First-principles data

Ir₂Si [Pnma], (012) facet by r²SCAN → surface energy 2.26 J/m²
La2PtAu [Fm-3m], (110) surface by r²SCAN+rVV10 → surface energy 0.93 J/m²
CaAuBi [F-43m], (110) surface by r²SCAN → surface energy 0.70 J/m²
Ba₈Ge₈H₃ [Cmm2], (001) facet by r²SCAN+rVV10 → surface energy 0.47 J/m²
CdGeI₃ [P3̄1m], (101̄1) facet by r²SCAN+D4 → surface energy 0.04 J/m²
TbCo2Si2 [I4/mmm], (001) surface, no spin by r²SCAN → surface energy 1.83 J/m²
Li₂BeO₂ [I4̄2d], (101) facet by r²SCAN → surface energy 1.23 J/m²
chalcopyrite-type CuPN₂, (101) facet by r²SCAN (remark: may be polar) → surface energy 1.77 J/m²
Y₂NiRu [Fm3̄m], (111) facet by r²SCAN → surface energy 1.49 J/m²
fcc La [Fm3̄m], (111) facet by r²SCAN → surface energy 0.73 J/m²
ZrVSb [P4/nmm], (111) facet by r²SCAN+rVV10 → surface energy 1.52 J/m²
NiS₂ [Fd3̄m], (110) facet, no spin by r²SCAN+rVV10 → surface energy 0.77 J/m²
gamma-TiCu [P4/nmm], (102) facet by GGA-PBE → surface energy 1.92 J/m²
hcp Re, (112̄0) facet by GGA-PBE → surface energy 3.14 J/m²
Ba2IrGa [P-3m1], (11-20) surface by r²SCAN → surface energy 0.53 J/m²
K₂PdO₂ [Immm], (001) facet by r²SCAN+rVV10 → surface energy 0.59 J/m²